Simulation summary

[HSE06@PBE] HfPtS4 (P2/m): theoretical band gap = 1.29 eV
[DFT-PBE] MnFeNi2P2 (Pmn21): theoretical band gap = 0.00 eV